| formula | space group | system | theory | remark | average volume per atom [Å3/atom] |
|---|---|---|---|---|---|
| tetragonal SrRh2SiAs | I4mm, tetragonal | - | HSE12s | - | 18 |
| Pt3ZnGa2 | P4/mmm | - | PBEsol | - | 14 |
| trigonal FeIr2 | P-3m1, trigonal | - | HISS | doubtful | 14 |
| monoclinic La6Sb2AsTe3 | C2/m, monoclinic | - | N12 | - | 32 |
| rhombohedral Pb7Si3C4 | R3m, rhombohedral | - | PET-MAD-S 1.6 (machine-learned potential) | - | 22 |
| trigonal Ta2Nb2CN | P3m1, trigonal | -2% isotropic strain within the (0001) plane | optB86b-vdW | - | 13 |
| Lu2CN2O2 | P63/mmc | - | PBEsol | - | 13 |
| In2Al5As4Bi3 | R3m | - | PBEsol | - | 28 |
| tetragonal Ba2Ag | I4/mmm, tetragonal | - | HISS | - | 46 |
| tetragonal MoCr7 | I4/mmm, tetragonal | - | PBEsol | - | 12 |
| tetragonal Sc4Bi3SbSe4 | I4mm, tetragonal | - | PET-OMat-S (machine-learned potential) | - | 25 |
| orthorhombic Cu2SiS3 | Cmc2_1, orthorhombic | +2% uniaxial deformation along [100] | SG4 | - | 17 |
| In3GaAs2P2 | Pmm2 | - | rev-vdW-DF2 | - | 26 |
| tetragonal Mo4VRu | P4/mmm, tetragonal | - | PBEsol | - | 15 |
| cubic ordered MgS0.25Se0.75 | Pm-3m, cubic | at a pressure of 3 GPa | PBEsol | - | 19 |
| tetragonal WAl | P4/nmm, tetragonal | - | PET-MAD-S 1.6 (machine-learned potential) | - | 15 |